Within DFT-r2SCAN, SrPtGa2Si [I4mm] (on the lattice of SrPtAl2Si) is found to have a phonon-limited basal-plane resistivity at 300 K of 17.68 micro-ohm cm, a phonon-limited resistivity along the c axis at 300 K of 20.20 micro-ohm cm, a λe-ph of 0.482 and an electron mean free path at 300 K of 7.638 nm.
As₂CaNi₂ [I4/mmm] was studied in DFT-r2SCAN, where its phonon-limited basal-plane resistivity at 300 K equals 30.96 micro-ohm cm, its phonon-limited resistivity along the c axis at 300 K equals 16.12 micro-ohm cm, its λe-ph equals 0.469 and its electron mean free path at 300 K equals 5.647 nm.
Within DFT-r2SCAN, C₂N₂NbTi₃ [P4mm] (remark: doubtful) is found to have a phonon-limited basal-plane resistivity at 300 K of 23.42 micro-ohm cm, a phonon-limited resistivity along the c axis at 300 K of 46.87 micro-ohm cm and a λe-ph of 0.814.
Within DFT-r2SCAN, CN₂Ta₂Ti [P-3m1] is found to have a phonon-limited basal-plane resistivity at 300 K of 35.25 micro-ohm cm, a phonon-limited resistivity along the c axis at 300 K of 34.77 micro-ohm cm, a λe-ph of 1.609 and an electron mean free path at 300 K of 1.888 nm.
In₃S [R-3m] (using the In₃Se cell parameters) was studied in DFT-r2SCAN, where its phonon-limited basal-plane resistivity at 300 K equals 44.41 micro-ohm cm, its phonon-limited resistivity along the c axis at 300 K equals 49.85 micro-ohm cm, its λe-ph equals 1.067 and its electron mean free path at 300 K equals 4.155 nm.
Within DFT-r2SCAN, CN₂Nb₃Ta₃ [P3m1] is found to have a phonon-limited basal-plane resistivity at 300 K of 31.01 micro-ohm cm, a phonon-limited resistivity along the c axis at 300 K of 29.91 micro-ohm cm, a λe-ph of 0.661 and an electron mean free path at 300 K of 4.219 nm.
Within DFT-r2SCAN, CdLaZnIn2 [I4mm] is found to have a phonon-limited basal-plane resistivity at 300 K of 17.24 micro-ohm cm, a phonon-limited resistivity along the c axis at 300 K of 58.91 micro-ohm cm, a λe-ph of 0.333 and an electron mean free path at 300 K of 12.61 nm.
CSbZr₂ [P6₃/mmc] was studied in DFT-r2SCAN, where its phonon-limited basal-plane resistivity at 300 K equals 24.95 micro-ohm cm, its phonon-limited resistivity along the c axis at 300 K equals 35.00 micro-ohm cm, its λe-ph equals 0.588 and its electron mean free path at 300 K equals 5.021 nm.